First-principles data

Formula	Case	Theory	Remark	Optical effective mass along a (undoped host with as many electrons in rigid bands) [m_e]	Optical effective mass along b (undoped host with as many electrons in rigid bands) [m_e]	Optical effective mass normal to a and b (undoped host with as many electrons in rigid bands) [m_e]
β-Ga2O3 (C2/m) with H on 2.78% of the O sites (1.6×10²¹ cm⁻³)	periodic array of neutral dopants, site beside 3 Ga (1 of them tetrahedral), at the undoped r2SCAN lattice, site symmetry m, no spin-orbit coupling	r²SCAN	the same calculation in HSE06 missed its lab check; another form is close in energy, and other methods may prefer it	0.501	0.479	0.475
β-Ga2O3 (C2/m) with Ge on 2.5% of the Ga sites (9.5×10²⁰ cm⁻³)	periodic array of neutral dopants, site beside 4 O, at the undoped r2SCAN lattice, site symmetry m, no spin-orbit coupling	r²SCAN	the same calculation in HSE06 missed its lab check; another form is close in energy, and other methods may prefer it	0.436	0.424	0.417
C2/m β-Ga2O3 with 4.17% Sn-for-Ga substitution (1.6×10²¹ dopants per cm³)	periodic array of neutral dopants, site beside 6 O, at the undoped r2SCAN lattice, site symmetry m, no spin-orbit coupling	LAK on r2SCAN geometries	the same calculation in HSE06 missed its lab check	0.498	0.478	0.475
C2/m β-Ga2O3 with 8.33% Si-for-Ga substitution (3.2×10²¹ dopants per cm³)	periodic array of neutral dopants, site beside 4 O, at the undoped r2SCAN lattice, no spin-orbit coupling	HSE06 on r2SCAN geometries	this method missed its lab check	0.591	0.556	0.546